Calculated properties

According to DFT (PBE), Sr4Fe2NiPtO12 (I4/mmm) (remark: doubtful: the cell and its end members may not have kept one structure) has a mixing energy relative to Sr2FeNiO6 and Sr2FePtO6 in the P4/mmm structure of -19.93 meV per atom.